Calculated properties

r2SCAN+U predicts that BaNiP₂O₇ (P1̄) has a formation energy of -2.62 eV per atom.